Computed values

* ScCu2 (I4/mmm, no. 139): r2SCAN+rVV10 formation enthalpy -0.24 eV per atom
* Si(OH)2F2 (P21/c, no. 14): r²SCAN net magnetic moment μ 0.00 Bohr magnetons per atom
* ScAl2CON (R-3m, no. 166): r²SCAN net magnetic moment μ 0.00 Bohr magnetons per atom
* BaAu (Pm-3m, no. 221): r²SCAN net magnetic moment μ 0.00 Bohr magnetons per atom